Simulation summary

Within r2SCAN+rVV10, Cu4BiO3 [C2] (no spin) is found to have a mean atomic volume of 13.3 Å^3/atom.
Al3O4 [C2/m] was studied in r²SCAN, where its mean atomic volume equals 9.9 Å^3/atom.
TaIr2 [Immm] (no spin) was studied in r²SCAN, where its mean atomic volume equals 15.3 Å^3/atom.
GaLu3C [Pm-3m] was studied in GGA-PBEsol, where its mean atomic volume equals 20.1 Å^3/atom.
Within r2SCAN+rVV10, Ta13Mg2Sb20 [C2/m] (no spin) is found to have a mean atomic volume of 22.0 Å^3/atom.
V3As2Se3 [P1] was studied in r2SCAN+rVV10, where its mean atomic volume equals 20.0 Å^3/atom.
Ba2Mg3ZnP4 [P-3m1] was studied in LAK, where its mean atomic volume equals 24.8 Å^3/atom.
Within r2SCAN+rVV10, BiMg2Se3F [P4/mmm] is found to have a mean atomic volume of 22.9 Å^3/atom.
Fe3Mn4S7 [Pmmn] was studied in r²SCAN, where its mean atomic volume equals 20.4 Å^3/atom.
CoCuRbO2 [P2_1] was studied in r2SCAN+U, where its mean atomic volume equals 18.9 Å^3/atom.
Within r²SCAN, Ge2TcO6 [Pbcn] is found to have a mean atomic volume of 9.7 Å^3/atom.
YNi4PSe4 [P3] was studied in r2SCAN+rVV10, where its mean atomic volume equals 18.9 Å^3/atom.
Fe3Cr5Ba [P-3m1] was studied in r²SCAN, where its mean atomic volume equals 17.8 Å^3/atom.
Within r²SCAN, strontium manganate(VI) (SrMnO4) [I4_1/a] is found to have a mean atomic volume of 13.7 Å^3/atom.
Within r²SCAN, Co2FeHf3N [P4mm] is found to have a mean atomic volume of 14.3 Å^3/atom.
Ni2SrO4 [P2_1/m] was studied in r2SCAN+U, where its mean atomic volume equals 12.0 Å^3/atom.